aqueous cleavage of the Si-Si bond of SiH-Si at a corner of a ten-atom cage cut from silicon and capped with H, as on a (111) face (a cluster model of silicon) by HF with H3O⁺, adduct-free direct pathway, 1 M etchant as a preformed complex, 3 added explicit waters | LC-ωPBE-D3(BJ)/SMD//B3LYP-D4 (remark: this method missed its lab check; the change with temperature is unreliable) | log₁₀(k_TST/s⁻¹) per bond (80 °C, [preassociated etchant] = 1 M): -14.2
perovskite-type CaTiO3 with 1 W on the Ti sublattice and 1 vacancy on the Ca sublattice per 8 formula units, most stable configuration found, fully relaxed, P1 symmetry, pseudocubic a ≤ b ≤ c, clamped single-domain values at 0 K | r2SCAN+rVV10 with PBEsol's Born charges and ε∞ (remark: this method missed its lab check; the perovskite cell's tilts and polarity may come from its cation order; the cell is polar, so this may be a frozen ferroelectric's response; r2SCAN+rVV10 overestimates undoped CaTiO3's permittivity) | smallest principal static dielectric constant εs,min: 104 | second-largest principal static dielectric constant: 138 | largest principal zero-frequency dielectric constant: 160
α-cristobalite SiO2(101) with 4.9 single silanols per nm², reaction O-H* + VOCl3 → O-VCl3(OH)* (addition across a double bond), 1.63 nm² cell | RPBE//r2SCAN+rVV10 (remark: not checked against measurements; a lower path may exist) | forward reaction barrier from the adsorbed state: 1.12 eV | ΔE‡ measured from the infinitely separated reactants: 1.56 eV | energy barrier of the reverse step: 0.65 eV | Ea,overall (largest energy increase from any state to a later one): 1.56 eV
hydroxylated monoclinic HfO2(-111), with 2.3 terminal OH and 2.3 bridging OH per nm², band of the Hf-O stretch of OH bonded to Hf and Zr (one mode per cell) at the reacting site after the step O-H* + ZrCl4 → O-ZrCl3* + HCl, 1.3 nm² cell | rev-vdW-DF2 (remark: not checked against measurements; the product may have lower forms; less sure, as it couples to atoms that were held) | out-of-plane IR intensity per cell: 9.5 km/mol
adsorbate-free Ru(0001), C atom (bonded to H, 2 C and Co; C-C 1.42 to 1.43 Å, C-Co 2.09 Å; one of 5 alike) of intact adsorbed CoCp2, surface concentration Γ = 0.99 nm⁻² | PBEsol ΔSCF on r2SCAN+rVV10 geometries (remark: not checked against measurements; may be in another magnetic state; a charge-transfer final state, so the main line may lie higher) | XPS chemical shift of C 1s vs. C bonded to 4 H in CH4(g) (adsorbate-free surface work function added): -1.01 eV
p(2×2)-reconstructed Si(100) (initially bare, buckled dimers) after an uptake of 10.2 Cl atoms nm⁻², one impact of a neutral 15 eV Ar atom, 0° incidence, targeted 0.1 Å from the highest atom, which is Cl, passing 0.10 Å from Cl 1.0 Å over the top and 1.68 Å from Si level with the top, 0 K slab, when the force on the projectile peaks | r2SCAN molecular dynamics (remark: one trajectory, not a mean) | force experienced by the projectile: 20.5 eV/Å | projectile–nearest Cl distance: 1.84 Å | projectile depth below the topmost host atom (negative if above): -2.67 Å | projectile KE: 4.92 eV
vacancy on a W site near the interface of amorphous Al2O3 on monolayer WSe2, z = 3.2 Å into the ML WSe2 from interface 2, site with 6 Se nearest neighbours | HSE06+D3(BJ) (remark: one site in one model; one charge is only metastable; this method missed its lab check) | optical (+1 → 0) transition level above the monolayer WSe2 VBM: 0.21 eV | E_rel (q: +1 → 0, after the vertical transition): 0.33 eV | optical (0 → +1) transition level above the monolayer WSe2 VBM: -0.37 eV | E_rel (q: 0 → +1, after the vertical transition): 0.25 eV | ΔQ (+1/0): 7.4 amu^½ Å
reaction of NH2O⁻(aq) with the low-k SiOCH model cluster Si(OH)F2-CH3 that cleaves the Si–C bond, 3 additional explicit water molecules, 1 M etchant, associative mechanism | DLPNO-CCSD(T)/CBS//B3LYP-D4 plus ωB97M-V/SMD solvation (remark: this method missed its lab check) | Gibbs free energy of association of the separated reactants into the reactant complex at 25 °C: -28.7 kJ/mol | Gibbs energy of the first transition state relative to the separated reactants (2 Si-O bonds form and H transfer, 25 °C): 80.3 kJ/mol | G_rel of the intermediate (adduct, 25 °C, separated reactants as reference): 28.2 kJ/mol | relative free energy of TS2 at 25 °C (Si-C cleavage and H transfer, separated reactants taken as zero): 97.8 kJ/mol | free energy of the product complex with respect to the isolated reactants at 25 °C: -128.8 kJ/mol
hexagonal GaN, complex of a Cd substitutional on Ga and a Mg substitutional on Ga (CdGa–MgGa), net magnetization 1 μB (q = -1), 0 μB (q = -2) | HISS (remark: the pair isn't bound at some charges; such values missed their lab check) | structural relaxation energy of the q = -1 state from the atomic positions of the q = -2 state: 0.58 eV | Huang–Rhys factor in charge state -1, starting from the geometry of charge state -2: 15 | effective vibrational quantum ħΩ at charge -1 along the generalized coordinate Q between charge states -1 and -2: 32 meV | structural relaxation energy of the q = -2 state from the atomic positions of the q = -1 state: 0.67 eV | Huang–Rhys factor in charge state -2, starting from the geometry of charge state -1: 16 | effective vibrational quantum ħΩ at charge -2 along the generalized coordinate Q between charge states -1 and -2: 37 meV
a C dangling bond (backed by three Si) near the interface of SiO2 on the polar faces of 4H-SiC (model 4), 0.7 Å into the 4H-SiC from interface 2, the C face, (000-1), of 4H-SiC against SiO2, total charge 0, reaction: C• + H2 → C-H + H | r2SCAN (remark: one path at one site in one model; the same calculation in HSE06 missed its lab check) | forward energy barrier: 0.41 eV | ETS − EFS: 0.24 eV | total-energy change from initial to final state: 0.17 eV
clean C54 TiSi2(001) surface, O atom (bonded to C and Si, and to Ti of the surface; one of 2 alike) of intact adsorbed Si(OEt)4, surface concentration Γ = 0.64 nm⁻² | PBEsol ΔSCF on r2SCAN+rVV10 geometries (remark: its lab check passed, but had no case like this; the thin slab distorts; the surface is metastable, as it has a lower form) | BE(O 1s) relative to the Fermi edge with single-line experimental calibration: 531.85 eV
polar orthorhombic (Pca21) HfO2 with Sr on 6.25% of the cation sites and Mo on 6.25% of the cation sites, stress-free, one quasi-random Hf28Sr2Mo2O64 cell, lowest unconstrained path found for polarization reversal in 32 formula units | r2SCAN+rVV10 (remark: the saddle is unconfirmed) | V/N_cation at the transition state: 34.08 Å3 | calculated electronic band gap (at the transition state): 2.38 eV
CoSi (No. 198), randomly placed interstitial O atoms, 6.2 defects per 100 lattice sites, initialized ferromagnetically | PBEsol | typical nearest-neighbor distance d(O–O): 3.49 Å | typical distance d(O–Co) to the closest Co atom: 1.86 Å | typical distance d(O–Si) to the closest Si atom: 1.72 Å | typical nearest-neighbor distance d(Co–Co): 2.63 Å | typical distance d(Co–Si) to the closest Si atom: 2.27 Å | typical nearest-neighbor distance d(Si–Si): 2.62 Å
amorphous InGaZnO4 with 6.9 OH per nm², Ti atom (in C6H15O3Ti; bonded to 3 O, and to 2 O of the surface) of the adsorbed product of the step O-Ti(OiPr)3* + H2O → O-Ti(OH)(OiPr)2* + iPrOH (earlier: Ti(OiPr)4 binds at O-H and loses OiPr as iPrOH), coverage 0.86 per nm² | HSE06 ΔSCF on r2SCAN+rVV10 geometries (remark: not checked against measurements; one small patch, and a learned potential made the glass; the surface is metastable, as it has a lower form; the product may have lower forms; less sure for a transition metal in a compound) | core-level Ti 2p3/2 binding-energy shift (relative to Ti bonded to 4 O in gaseous Ti(OiPr)4): -0.01 eV
Sb_6 cluster on clean Si-Co-Si-trilayer-terminated CoSi2(111), lowest in energy among the heaped or upright isomers | r2SCAN+rVV10 | shortest Sb-Sb distance in the cluster: 2.81 Å | shortest interatomic distance to Si in the surface: 2.46 Å | cluster net charge from Bader analysis: 0.38 e | Hirshfeld net spin population N↑ − N↓ of the cluster: 0.0 μ_B | E_adh (vs. isolated cluster at its as-adsorbed geometry, positive if bound): 11.81 eV
stibnite Sb2S3 (Pnma), Bi on S's site, on the 4c site with 3 Sb neighbours at a mean 2.75 Å | r2SCAN+rVV10 with HSE06 band edges (remark: spin-orbit coupling matters here, and is left out; this method missed its lab check) | transition level ε(+3/+5) measured from the VBM: 0.48 eV | transition level ε(+3/+5) measured down from the CBM: 1.34 eV